Computed values

RPBE run on carbon substituted for silicon at the (114)[1-10] symmetrical tilt grain boundary in C11b-structured WSi2, 0.82 nm² per solute atom (remark: not checked against measurements) finished: Rice-Wang change in cleavage work per impurity atom (negative when embrittling), impurity left in place on cleavage = 0.70 eV
DFT (PBEsol) run on aluminum at the Σ3 (112)[1-10] symmetric tilt grain boundary in fcc copper, 0.63 nm² per solute atom (remark: only its sign in r2SCAN was checked against measurements) finished: solute-induced change in the work of separation per solute atom in the Rice-Wang model, lowest-energy site on either fracture surface (negative = embrittling) = -0.08 eV
r2SCAN meta-GGA run on Th at the Σ7 symmetric tilt GB with (321) boundary plane and [-111] rotation axis in fcc Ir, 0.83 nm² per solute atom (remark: only its sign was checked against measurements) finished: Rice-Wang change in cleavage work per impurity atom (negative when embrittling), impurity left in place on cleavage = -2.69 eV, areal change in separation energy caused by the solute, with no solute rearrangement to other sites on the fracture surface = -0.52 J/m^2
RPBE run on Sb_Si at the (011) twin boundary of MnP-type NiSi, 0.66 nm² per solute atom (remark: not checked against measurements) finished: solute-induced change in the work of separation per solute atom in the Rice-Wang model, lowest-energy site on either fracture surface (negative = embrittling) = -1.97 eV
r2SCAN meta-GGA run on Cl substituting for Co at the Σ9 (221)[1-10] symmetric tilt grain boundary in fluorite CoSi2, one solute atom per 1.27 nm² (remark: not checked against measurements) finished: solute-induced change in the work of separation per solute atom in the Rice-Wang model, lowest-energy site on either fracture surface (negative = embrittling) = -4.33 eV, change in ideal work of separation per area, solute in its most stable free-surface site on either side = -0.55 J/m^2, E(solute at its most stable site on either fracture surface) − E(solute substituted in bulk CoSi2) = -4.47 eV
RPBE run on H at the Σ3 (112)[1-10] symmetric tilt grain boundary of bcc Mo, 0.73 nm² per solute atom (remark: only its sign in r2SCAN was checked against measurements) finished: solute-induced change in the work of separation per solute atom in the Rice-Wang model, lowest-energy site on either fracture surface (negative = embrittling) = -0.87 eV
DFT (PBEsol) run on O-segregated Ru(0001)/TiN(001) coincidence interface, one impurity atom per 1.01 nm², near-coincidence match of 16:11 surface cells, in-plane rotation 4.3°, misfit accommodated by straining TiN 3.1% and -0.2% (remark: the same calculation in r2SCAN missed its lab check; an idealized interface, with no sites tried inside the TiN) finished: Rice-Wang embrittlement energy per solute atom, signed negative for embrittlers and positive for cohesion enhancers, solute ending up on the Ru fracture surface = -2.23 eV
DFT (PBEsol) run on phosphorus substituting for copper at the (211) twin boundary in θ-CuAl2, 0.74 nm² per solute atom (remark: not checked against measurements) finished: solute-induced change in the work of separation per solute atom in the Rice-Wang model, lowest-energy site on either fracture surface (negative = embrittling) = -1.26 eV